At the r²SCAN+D4 level, an atomically thin sheet of 4H-cadmium bromide (1L) shows a valence band maximum below the vacuum level of 7.6 eV.
At the HSE06 hybrid DFT level, the (010) surface of SiGe (space group P21/m) (5.9 Å film, hydrogen-capped) shows a valence band maximum below the vacuum level of 5.1 eV.
According to GAM, the (010) surface of Zn5S2SeTe2 (space group Cm) (6.0 Å film) has a valence band maximum below the vacuum level of 5.6 eV.
At the N12-SX level, the (100) surface of FeAsTe (space group P21/c) (11.2 Å film) shows a valence band maximum below the vacuum level of 5.5 eV.
At the BEEF-vdW level, the (112̄0) surface of Zn₃HgSTe₃ (space group P3m1) (4.2 Å thick) shows a valence band maximum below the vacuum level of 5.8 eV.
According to HSE12s, the (110) surface of Ag₂GeS₂Se (space group Cmc2₁) (12.0 Å thick) has a valence band maximum below the vacuum level of 6.5 eV.
At the HISS level, the (110) surface of ferroelectric orthorhombic hafnium oxide (3.6 Å thick) shows a valence band maximum below the vacuum level of 8.0 eV.
According to DFT-LDA, the (001) surface of Y₂MgF₈ (space group C2/m) (4.3 Å thick) has a valence band maximum below the vacuum level of 9.6 eV.
At the DFT-LDA level, the (11-20) surface of B4PAs2Sb (space group R3m) (6.8 Å film) shows a valence band maximum below the vacuum level of 5.3 eV.
According to HSE06 hybrid DFT, the (100) surface of Zn₂MnN₃ (space group Cmc2₁) (14.1 Å thick) (remark: not the ground state; doubtful: this k-mesh is coarse for a metal) has a valence band maximum below the vacuum level of 5.3 eV.
At the DFT (PBEsol) level, a slab model of the (101̄0) surface of CdCaCs₂I₆ (approximately 7 Å thick, with Br on the outermost I sites) shows a valence band maximum below the vacuum level of 5.4 eV.
At the MS1 level, the (010) surface of Zn₂HgSSe₂ (space group Imm2) (8.1 Å thick) shows a valence band maximum below the vacuum level of 5.4 eV.
At the HSE06 hybrid DFT level, the (110) surface of BaTiO3 (space group C2/c) (15.1 Å film) shows a valence band maximum below the vacuum level of 6.4 eV.
According to HSE06 hybrid DFT, the (110) surface of BaMgH4 (space group Cmcm) (11.8 Å film) has a valence band maximum below the vacuum level of 3.8 eV.
According to HISS, the (100) surface of ZnSr₂PAs (space group Cmc2₁) (4.2 Å thick) has a valence band maximum below the vacuum level of 3.2 eV.
At the DFT-LDA level, the (110) surface of CaYAuSn (space group F-43m) (5.2 Å film) shows a valence band maximum below the vacuum level of 3.7 eV.
According to HSE06 hybrid DFT, the (110) surface of SnSSe (space group F4̄3m) (9.4 Å thick) has a valence band maximum below the vacuum level of 6.1 eV.
At the DFT-LDA level, the (100) surface of Zn₃Mg₂S₅ (space group Imm2) (3.9 Å thick) shows a valence band maximum below the vacuum level of 6.5 eV.
At the SG4 level, the (010) surface of ZnHgSe₂ (space group Cm) (6.2 Å thick) shows a valence band maximum below the vacuum level of 5.4 eV.
According to HSE06 hybrid DFT, the (100) surface of Cs2TeCl4Br2 (space group I4/mmm) (3.8 Å film) has a valence band maximum below the vacuum level of 6.7 eV.
At the GAM level, the (101̄0) surface of GaScN₂ (space group R3̄m) (5.4 Å thick) shows a valence band maximum below the vacuum level of 3.4 eV.
At the MS-PBEl level, the (112̄0) surface of PtKO₆I (space group P312) (5.2 Å thick) shows a valence band maximum below the vacuum level of 6.0 eV.
At the HSE06@PBE level, an atomically thin sheet of 1T-tin disulfide (3 layers thick) shows a valence band maximum below the vacuum level of 7.3 eV. When SnS2 (P-3m1) is measured, the ionisation energy is 6.54 eV.
According to r2SCAN meta-GGA, the (11-20) surface of MgZnSSe (space group R3m) (4.0 Å film) has a valence band maximum below the vacuum level of 6.5 eV.